| compound | symmetry | system | theory | remark | result |
|---|---|---|---|---|---|
| zinc-blende GaP | F-43m | Al migration by the interstitial mechanism, path: the lowest for long-range travel, charge +1 | HSE06 | a rival form or path lies close; not checked against measurements | ΔP_min, lowest principal value of the transition-state elastic dipole tensor less the orientational average of the ground-state one (P > 0 for expansion) -2.4 eV; intermediate principal value of the saddle-point elastic dipole tensor relative to the orientation-averaged ground state (positive = expansive) -2.4 eV; ΔP_max, largest principal elastic dipole of the transition state after subtracting the orientation-averaged ground-state dipole (positive for dilatation of the crystal) 8.4 eV |
| InGaZnO₄ (amorphous) | - | O atom (bonded to 1 In, 1 Ga and 1 Zn; to 1 In and 2 Ga without the defect; 3.98 Å from the defect) at an O vacancy (charge +2; the missing O was bonded to 1 Ga and 2 Zn; nearest metals Zn at 2.2 Å, Ga at 2.5 Å, Zn at 2.8 Å, Ga at 3.1 Å and Ga at 3.5 Å) | r²SCAN | such values missed their lab check; a learned potential made the glass | electric quadrupole coupling constant C_Q of the O-17 nucleus 5.10 MHz; asymmetry parameter of the nuclear quadrupole interaction 0.57 |
| diamond cubic silicon | - | complex of a substitutional germanium dopant and a vacancy, total magnetic moment 1 μB for q = +1 and 0 μB for q = 0 | HISS | the spin is unsure; a lower electronic state was found; such values missed their lab check | vertical emission energy for radiative electron capture at charge state +1 0.26 eV; vertical photoionization energy for hole emission from charge state +1 1.15 eV |
| α-cristobalite SiO₂(101) slab with single (Q3) silanols at a coverage of 4.9 nm⁻² | - | C atom (in C8H19HfN2; bonded to 3 H and C; one of 4 alike) of the adsorbed product of the step O-Hf(NEt2)3* → O-Hf(NEt2)(NEtCHMe)* + HNEt2 (earlier: Hf(NEt2)4 binds at O-H and loses NEt2 as HNEt2), surface coverage 0.61 nm⁻² | r2SCAN+rVV10 | the product may have lower forms | C–H bond length 1.09 Å; C-C bond distance 1.52 Å; height z (z = 0 at the top heavy atom of the adsorbate-free surface) 3.2 Å |
| gaseous GeClI3 | - | name: chlorotriiodogermane | ωB97M-V//ωB97X-D3(BJ) | not checked against measurements; probably a little low, as the bonds to iodine come out too short | vertical electron affinity EA_v 1.58 eV; anion vertical detachment energy 3.13 eV |
| amorphous In-Ga-Zn oxide (In:Ga:Zn = 1:1:4) | - | In atom (neighbours O at 2.10, 2.11, 2.16, 2.24 and 2.25 Å; nearest metal Zn at 3.12 Å; 4.42 Å from the defect) at an O vacancy (charge +1; the missing O was bonded to 2 Ga and 2 Zn; nearest metals Ga at 1.8 Å, Ga at 1.9 Å, Zn at 2.5 Å, Zn at 2.7 Å and Zn at 3.3 Å) | r²SCAN | a learned potential made the glass; it may ionize in a larger cell; this form is never the stable one in HSE06 | site-projected s spin magnetisation (PAW sphere) 0.011 electrons; p-electron spin moment of the atom within its PAW sphere 0.005 electrons; n_d↑ − n_d↓ in the atom's PAW sphere 0.001 electrons |
| bixbyite scandium oxide | - | missing oxygen atom, most stable geometry for each charge state | DD-r2SCAN | not checked against measurements | lowest principal elastic dipole moment at charge +2 and E_F = E_v (positive sign: defect expands the lattice) 1.0 eV; elastic dipole tensor, middle principal component, q = +2, E_F at VBM, positive if the defect expands the lattice 3.5 eV; maximum principal elastic dipole, charge +2, E_F − E_VBM = 0 (positive for expansion) 6.2 eV |
| β-silicon nitride | P6₃/m, No. 176 | complex of phosphorus replacing silicon and interstitial hydrogen, total magnetic moment 0 μB for q = 0 and 1 μB for q = -1 | HSE06 | it has rearranged away from the named sites; one charge is never the lowest (negative U); such barriers missed their lab check, and real ones can be far lower | hole capture barrier E_b (classical, CCD, initial charge state q = -1) 2.00 eV |
| tungsten disilicide | I4/mmm, No. 139 | free-standing 0.45 nm thick (110) film, 2 monolayers, 300 K, transport along [11̄0] | RPBE on rescaled r2SCAN geometries | not checked against measurements | ballistic conductance per width G/W at -0.2 eV relative to the Fermi level 3.78 G₀/nm; ballistic conductance per width G/W at -0.1 eV relative to the Fermi level 2.85 G₀/nm; ballistic conductance per width G/W at +0.1 eV relative to the Fermi level 5.19 G₀/nm; ballistic conductance per width G/W at +0.2 eV relative to the Fermi level 4.54 G₀/nm |
| hydrogen interstitial defect in a-In-Ga-O, In/Ga = 1/2 | - | - | DD-PBE0 | a learned potential made the glass; not checked against measurements | site-to-site standard deviation of the charge transition level ε(+1/-1) with the -1 state restricted to the hydride 0.20 eV |
| single gas-phase pair of neutral Ti and Fe atoms | - | lowest-energy electronic solution found, vs. two non-interacting atoms | scalar-relativistic ωB97M-V | not checked against measurements | interaction energy at a separation of 0.5 Å 1047.3 eV; interaction energy at a separation of 0.6 Å 530.0 eV; interaction energy at a separation of 0.7 Å 278.1 eV; interaction energy at a separation of 0.8 Å 152.9 eV; interaction energy at a separation of 0.9 Å 86.81 eV; interaction energy at a separation of 1 Å 49.19 eV |
| an extra Mo atom in amorphous Ta2O5 | - | charge +2, Fermi level at mid-gap, mean over cells' lowest sites | PBEsol on r2SCAN geometries | not checked against measurements; a learned potential made the glass; this method may prefer other sites | solution energy relative to bulk Mo 0.62 eV; solution energy with a gas-phase Mo atom as reference -6.49 eV |
| non-polar orthorhombic (Pbcn) HfO2 with N on 9.38% of the anion sites and compensating vacancies on 4.69% of the O sites | - | supercell of Hf₃₂O₅₅N₆, σ_ij = 0 for all components | r²SCAN | not checked against measurements | energy relative to the polar orthorhombic Pca2_1 phase 124.3 meV per formula unit |
| α-PbO₂-like TiO₂ with 2 Ti → B and 1 O vacancy per 16-formula-unit cell | - | relaxed to zero stress, lowest-energy configuration sampled | PBEsol | the same calculation in r2SCAN+rVV10 missed its lab check; these methods wrongly put other TiO2 phases below rutile; the α-PbO2-type cell's phonons weren't tested | ΔE_tot w.r.t. the rutile-type phase 12.9 meV per formula unit |
| fcc rhodium (111) junction containing 12.4 carbon atoms per square nanometre at the interface | - | order bottom → top, close-packed rows parallel, leads in twin relation | r²SCAN | an idealized interface; a lower structure may exist | net Bader charge per unit area of the C -7.4 e/nm² |
| the gas-phase dissociation Mo(NtBu)2Br2⁺ → Mo(NtBu)2Br + Br⁺ | - | - | ωB97M-V//ωB97X-D3(BJ) | not checked against measurements | dissociation energy at 0 K 6.96 eV |
| ferroelectric orthorhombic hafnium oxide | - | lithium replacing hafnium | r2SCAN with HSE06 band edges | the host's gap may be too narrow; the carriers probably lie mostly on the host's atoms | E(−/3−) - E_VBM 1.57 eV; E_CBM - E(−/3−) 4.51 eV |
| CH₃C(O)CHO* + O* → CH₃C(O)CO* + OH* on Cu(111) | - | - | optB88-vdW//rev-vdW-DF2 | not checked against measurements | reaction energy for separately adsorbed reactants and products 0.01 eV |
| oxygen vacancy near the Si₄O₅N₂/Si(001) interface | - | 1.9 Å into the amorphous Si4O5N2 from interface 1, total charge 0, reaction: Si-Si + H2 → Si-H + H-Si | HSE06 + transition-state theory with a kT/h prefactor | one path at one site in one model; not checked against measurements | log₁₀ of the forward reaction rate (s⁻¹) including zero-point energy at 125 °C -10.0; log₁₀ of the forward reaction rate (s⁻¹) including zero-point energy at 400 °C -0.4; log10 of the reverse-reaction rate per second with zero-point vibrational energy correction, 125 °C -13.1; log10 of the reverse-reaction rate per second with zero-point vibrational energy correction, 400 °C -2.2 |
| *MoOCl₄ → *MoOCl₃ + *Cl on Mo₅Si₃(110) (Si-terminated) | - | - | harmonic transition-state theory on r2SCAN+rVV10//rev-vdW-DF2 | the same calculation in rev-vdW-DF2 missed its lab check on barriers; it probably has a faster way to split | 200 °C forward rate constant, log10(k/s⁻¹) 11.7; 300 °C forward rate constant, log10(k/s⁻¹) 11.9; 400 °C forward rate constant, log10(k/s⁻¹) 12.1; log10 of the probability of reaction per surface impingement from the gas at 300 °C 0.0 |
| Pca2₁ HfO₂ with 12.5% Ti on the cation sites | - | no applied stress, one SQS realization with cell contents Hf₂₈Ti₄O₆₄ | r2SCAN+rVV10 | - | ⟨ε^S⟩, static relative permittivity 25.2; clamped static relative permittivity along a (long axis) 21.9; low-frequency dielectric constant along [010], clamped cell 27.5; ε_33^S (static, polar axis c) 26.3 |
| added K atom in a-Ta₂N | - | inserted into the largest voids, then relaxed, average over sites | r²SCAN | this method missed its lab check; a learned potential made the glass; single hops understate the barrier to diffusion | energy barrier of the most facile single hop 2.84 eV; E_sol at the saddle point of the easiest hop, referenced to bulk K 6.12 eV |
| interstitial H in amorphous In-Ga-Zn oxide (In:Ga:Zn = 2:1:1) | - | charge -1, as a hydroxyl whose O is bonded to Ga at 1.94 Å, In at 2.20 Å, with the next O 1.67 Å from H | r²SCAN | a learned potential made the glass; this method's wavenumbers just missed their lab check | ω(O-H), harmonic stretch 3253 cm^-1; O–H bond distance 0.985 Å; Bader atomic charge of H 0.61 e |
| gaseous Mo(NH2) | - | name: amidomolybdenum | B2GP-PLYP-D3(BJ)//ωB97X-D3(BJ) | not checked against measurements | anion vertical detachment energy 0.52 eV |